Simulation summary

Task: estimate the r2SCAN+rVV10 result for a freestanding (111)-oriented Hf0.5Zr0.5O2 thin film 5 cation layers thick, cut from the ferroelectric orthorhombic Pca2_1 phase (polar axis c, Hf and Zr in alternate planes, with 4 × (O replaced by 2 F) on each face per 45 Å² cell) (remark: not checked against measurements).
Answer: vertical distance from cation layer 1 to cation layer 2, counted from the surface with positive bound charge 3.090 angstrom, vertical distance from cation layer 2 to cation layer 3, counted from the surface with positive bound charge 2.952 angstrom, vertical distance from cation layer 3 to cation layer 4, counted from the surface with positive bound charge 2.968 angstrom and vertical distance from cation layer 4 to cation layer 5, counted from the surface with positive bound charge 3.241 angstrom

Q: What does r2SCAN+rVV10//rev-vdW-DF2 give for H atom transfer from adsorbed CH2CH to the Si-terminated Mo3Si(110) surface, leaving CH2C* (remark: the same calculation in rev-vdW-DF2 missed its lab check)?
A: The forward activation barrier from the adsorbed reactant is 0.74 eV.

Q: What does r2SCAN + transition-state theory with a kT/h prefactor give for an O vacancy near the interface of monoclinic-phase HfO2(001) on an amorphous SiO2 layer (2.2 Å into the amorphous SiO2 from interface 1, total charge +1, reaction: among the atoms of Si-H-Si, a step that breaks Hf-O, Hf-O, Si-O, Si-O and Si-H and forms Si-Si and O-H) (remark: one path at one site in one model; a more direct path may be much lower; may include a change elsewhere in the stack; not checked against measurements)?
A: The common logarithm of the forward rate coefficient in s⁻¹, with zero-point correction, at 125 °C is -29.1 and the common logarithm of the forward rate coefficient in s⁻¹, with zero-point correction, at 400 °C is -11.7.

Q: What does r2SCAN-D4/SMD//B3LYP-D4 with no outer waters give for the aqueous conversion of [PbF(H2O)3]⁺ (distorted seesaw, singlet) to [PbF(H2O)2]⁺ (trigonal pyramidal, singlet) (balanced by liquid water) (remark: not checked against measurements)?
A: The ΔG° at 25 °C is 3.3 kJ/mol.

Q: What does PBEsol give for V_N in a monoclinic-HfO2(001) stack between TiN(111) electrodes (3.5 Å inside the electrode from interface 1, at a site bonded to 6 Ti, 6.3×10¹³ per cm²) (remark: one site in one model; not checked against measurements)?
A: The defect formation energy for electrons exchanged with the electrode Fermi level, with respect to N2 molecules is 2.99 eV.

Q: What does r2SCAN give for Si3Ge:Ga (P-4m2, 12.5% of Ge sites, [Ga] = 1.5×10²¹ cm⁻³) (ordered alloy, periodic array of neutral dopants, at the undoped r2SCAN lattice, no spin-orbit coupling) (remark: not checked against measurements)?
A: The number of mobile holes per impurity atom is 1.

Task: estimate the rev-vdW-DF2 result for oxygen loss from adsorbed MoOBr3 (MoOBr3* → MoBr3* + O*) on the Mo/Si-terminated (110) slab of tetragonal MoSi2 (remark: this method puts whole depositions too far uphill).
Answer: ΔE of reaction with adsorbates at infinite separation 0.36 eV

Task: estimate the transition-state theory on r2SCAN+rVV10 result for tetrakis(dimethylamido)hafnium adsorbed on a full inhibitor layer of trichloro(propyl)silane (bound by Si(nPr)Cl3 + H* → SiC3H7Cl2* + HCl; 2.6 per nm²) on amorphous Si3N4 with 4.3 NH2 and 4.3 NH per 100 Å² of surface (1.16 nm² cell) (remark: not checked against measurements; one patch of a glass that a learned potential made; the slab has a lower form; with estimated vibrations).
Answer: Arrhenius activation energy of molecular desorption at 250 °C 0.68 eV, log10 of the frequency factor for molecular desorption in s⁻¹ at 250 °C 19.1, 150 °C rate constant for desorption as the intact molecule, as log10(k/s⁻¹) 11.0 and 250 °C rate constant for desorption as the intact molecule, as log10(k/s⁻¹) 12.6

Task: estimate the r2SCAN+rVV10 on rescaled rev-vdW-DF2 geometries result for Sn in place of one Pd atom in the top plane of the Pd(111) surface (remark: the same calculation in rev-vdW-DF2 missed its lab check on pure metals).
Answer: impurity formation energy E_form for Sn in place of Pd, relative to the elemental solids α-Sn and Pd -2.79 eV and E_seg (vs. equivalent site 4.5 Å deep, negative when this site is preferred) -0.41 eV

Task: estimate the ωB97X-D3(BJ) result for gaseous BH2(OtBu) (name: (tert-butoxy)borane).
Answer: zero point energy (ZPE) 4.048 eV

Q: What does PBE0-D3(BJ)//ωB97X-D3(BJ) give for gas-phase TiCl2(OH) fragmenting into TiCl(OH) and atomic chlorine (remark: not checked against measurements)?
A: The D_0 is 4.67 eV.

Q: What does PBEsol ΔSCF on r2SCAN+rVV10 geometries give for a surface Mo atom (bonded to O and 10 Mo, and to S of the adsorbate; 1.1 Å below the adsorbate-free surface's top heavy atom) beside intact adsorbed EtSH on Mo(110), with half a layer of O in threefold hollows (2×1) (coverage 0.89 per nm²) (remark: its lab check passed, but had no case like this; at best metastable, as a reacted form is lower)?
A: The binding energy of the Mo 3d5/2 photoemission line (zero at the Fermi level, calibrated using one measured line) is 228.09 eV and the ΔE_B(Mo 3d5/2) relative to the substrate line is 0.19 eV.

Q: What does ωB97M-V//ωB97X-D3(BJ) give for the reaction GeFCl⁺(g) → GeCl⁺(g) + F(g) (remark: not checked against measurements)?
A: The E_diss at 0 K is 2.02 eV.

Q: What does rev-vdW-DF2 on r2SCAN+rVV10 geometries give for Sn/1H-MoS2 monolayer with one upper-face S monovacancy (one Sn atom, no substrate) (remark: not checked against measurements; assumes that the spin changes freely)?
A: The E_a for penetration of the sheet from above, from the landing site is 7.15 eV and the bottom-to-top penetration barrier (E_b) from the as-landed adsorbed state is 5.30 eV.

Q: What does r2SCAN-D4//ωB97X-D3(BJ) give for the gas-phase reaction NH3 + Si(OH)3(Si(OH)3) → SiH(OH)3 + Si(OH)3(NH2) (second reactant: a molecular model of an oxygen vacancy, which is an Si-Si bond; surface modeled: silica) (remark: not checked against measurements; another of the model's groups binds in the highest saddle, which may lie too low; one step's saddle wasn't found in DFT)?
A: The enthalpy of the singlet transition state for step 1 of 2 relative to the separated reactants at 298 K is 78.0 kJ/mol.

Task: estimate the r2SCAN result for an isolated 0.62 nm thick (111) slab of NiSi2 (space group Fm-3m) (6 atomic layers, both faces Si-terminated and cut 0.78 Å above the next Ni layer, with 8 N atoms/nm² adsorbed in an ordered layer on the top face, 300 K, current along [1-21]) (remark: not checked against measurements; the adsorbed layer is unstable against desorbing as molecules).
Answer: ballistic electrical conductance per unit transverse length 4.28 G₀/nm, specific ballistic conductance G_b/A 0.533 ×10¹⁵ S/m², bulk-normalized ballistic conductance per area 0.933 and electrical conductivity normalized to the bulk value for the same constant relaxation time 0.756